First-principles data

Task: estimate the r2SCAN meta-GGA result for the (100) surface plane of Ba3In4Sn4 in Immm (Ba3In4Sn4 termination above Ba3In4Sn4).
Answer: outer atoms move out from slab middle (In) 0.09 Å and outer atoms move out from slab middle (Sn) -0.26 Å

Task: estimate the r2SCAN meta-GGA result for the (100) surface plane of ZrTi2N4 in Cmcm (ZrTi2N4 termination above ZrTi2N4).
Answer: outer atoms move out from slab middle (Zr) 0.00 Å and outer atoms move out from slab middle (Ti) -0.21 Å

Task: estimate the r2SCAN meta-GGA result for the (100) surface of C15 CaPt2 in Fd-3m (ending in half a plane of Pt over Ca).
Answer: outer atoms move out from slab middle (Pt) -0.18 Å

Task: estimate the r2SCAN meta-GGA result for the (01-11) surface of Co2Ga3 in P-3m1 (ending in Ga over Co).
Answer: outer atoms move out from slab middle (Ga) -0.25 Å

Q: What does r2SCAN meta-GGA give for the (10-10) surface of Zr3ON in R-3 (ending in half a plane of Zr3ON over Zr3ON)?
A: The outer atoms move out from slab middle (Zr) is -0.13 Å, the outer atoms move out from slab middle (N) is -0.13 Å and the outer atoms move out from slab middle (O) is -0.11 Å.

Task: estimate the r2SCAN meta-GGA result for the (001) surface plane of DyRu2SiC in Cmcm (half a plane of DySi termination above Ru).
Answer: outer atoms move out from slab middle (Dy) -0.29 Å and outer atoms move out from slab middle (Si) -0.27 Å

Q: What does r2SCAN meta-GGA give for the (001) surface plane of GaV2O5 in P-1 (half a plane of O termination above 2 O and GaVO2)?
A: The outer atoms move out from slab middle (O) is -0.26 Å.

Q: What does r2SCAN meta-GGA give for the (110) surface plane of Cu in Fm-3m (Cu termination above Cu)?
A: The outer atoms move out from slab middle (Cu) is -0.08 Å.

Task: estimate the r2SCAN meta-GGA result for the (001) surface of V5SiB2 in I4/mcm (ending in half a plane of Si over 2 V).
Answer: outer atoms move out from slab middle (Si) -0.07 Å

Q: What does r2SCAN meta-GGA give for the (010) surface of Ca2LaSbO6 in P21/c (ending in O over O and O)?
A: The outer atoms move out from slab middle (O) is -0.54 Å.

Q: What does r2SCAN meta-GGA give for the (100) surface plane of CaPdPtGe2 in P4/nmm (CaPdPtGe2 termination above CaPdPtGe2)?
A: The outer atoms move out from slab middle (Ca) is -0.23 Å, the outer atoms move out from slab middle (Pd) is -0.48 Å and the outer atoms move out from slab middle (Pt) is -0.04 Å.

Q: What does r2SCAN meta-GGA give for the (130) surface plane of Cu2Se3 in Fdd2 (Cu termination above Se)?
A: The outer atoms move out from slab middle (Cu) is -1.53 Å.

Task: estimate the r2SCAN meta-GGA result for the (103) surface plane of Ta3Pd2 in I4/mmm (half a plane of Ta termination above Ta and Pd).
Answer: outer atoms move out from slab middle (Ta) -0.25 Å

Task: estimate the r2SCAN meta-GGA result for the (102) surface plane of SrZnSbF in P4/nmm (ZnF termination above Sb).
Answer: outer atoms move out from slab middle (Zn) -0.35 Å and outer atoms move out from slab middle (F) -0.15 Å

Task: estimate the r2SCAN meta-GGA result for the (001) surface plane of Ho2Ni2Pb in Cmmm (half a plane of Ho termination above Ni2Pb).
Answer: outer atoms move out from slab middle (Ho) -0.24 Å

Q: What does r2SCAN+rVV10 give for the (100) surface plane of La3Au3Bi4 in I-43d (half a plane of La2Au2 termination above 2 Bi)?
A: The outer atoms move out from slab middle (La) is -0.43 Å and the outer atoms move out from slab middle (Au) is -0.62 Å.

Q: What does r2SCAN meta-GGA give for the (11-20) surface plane of Gd3CdAlS7 in P6_3 (Gd termination above GdS3, S, Gd and S)?
A: The outer atoms move out from slab middle (Gd) is -0.49 Å.

Task: estimate the r2SCAN meta-GGA result for the (100) surface plane of Ba5Ag2 in C2/c (half a plane of Ba termination above Ba and Ag).
Answer: outer atoms move out from slab middle (Ba) -0.19 Å

Q: What does r2SCAN meta-GGA give for the (110) surface plane of CsCl-type YRh (YRh termination above YRh)?
A: The outer atoms move out from slab middle (Y) is 0.06 Å and the outer atoms move out from slab middle (Rh) is -0.21 Å.

Q: What does r2SCAN meta-GGA give for the (101) surface plane of FePd2 in I4/mmm (half a plane of Fe termination above Pd)?
A: The outer atoms move out from slab middle (Fe) is -0.27 Å.

Task: estimate the r2SCAN meta-GGA result for the (001) surface plane of Cd2P2O7 in P-1 (2 O termination above CdO).
Answer: outer atoms move out from slab middle (O) -0.07 Å

Task: estimate the r2SCAN meta-GGA result for the (001) surface of Sr2Rh5B4 in Fmmm (ending in half a plane of Rh over Sr).
Answer: outer atoms move out from slab middle (Rh) -0.14 Å

Task: estimate the r2SCAN meta-GGA result for the (100) surface plane of Mn3CoAl4 in P4/mmm (half a plane of Al termination above Mn3Co).
Answer: outer atoms move out from slab middle (Al) -0.04 Å

Task: estimate the r2SCAN meta-GGA result for the (0001) surface of Ti6Al2N in P-3m1 (ending in Ti3Al over N).
Answer: outer atoms move out from slab middle (Al) 0.09 Å and outer atoms move out from slab middle (Ti) -0.04 Å